With hybrid DFT (HSE06), we obtain for Au_Si–H complex near the interface of HfO2/SiO2 on Si0.75Ge0.25(001) strained to Si (3.0 Å into the Si0.75Ge0.25 from interface 1, its upper (001) face against SiO2) (remark: one site in one model; not checked against measurements) a binding energy of H referenced to interstitial H (6.6 Å into Si0.75Ge0.25), Fermi energy at the VBM of Si0.75Ge0.25, positive = bound of 0.97 eV, a binding energy (positive if bound) relative to interstitial H 6.6 Å into the Si0.75Ge0.25, Fermi level at mid-gap of Si0.75Ge0.25 of 1.21 eV and an energy gained by moving H from an interstitial site 6.6 Å into Si0.75Ge0.25 to the bound site, EF at the conduction-band edge of Si0.75Ge0.25 of 0.76 eV.